Simulation summary

Calculations on the reaction [C2H3O2]* + CoCp2 → C5H5* + [C2H3O2]Co(C5H5) (CoCp2 = bis(cyclopentadienyl)cobalt) at a full inhibitor layer of acetic acid (bound by AcOH + OH* → C2H3O2* + H2O; 3.4 per nm²), less one molecule per cell, on amorphous SiO₂ with 4.1 OH/nm² (1.45 nm² cell) with HSE06-D3(BJ)//r2SCAN+rVV10 (remark: not checked against measurements; a higher saddle may lie on the way; from a constrained structure, not a true saddle; one patch of a glass that a learned potential made; the slab has a lower form) yield an apparent activation energy relative to the separated reactants of 1.70 eV and an activation barrier from the adsorbed state of 2.38 eV.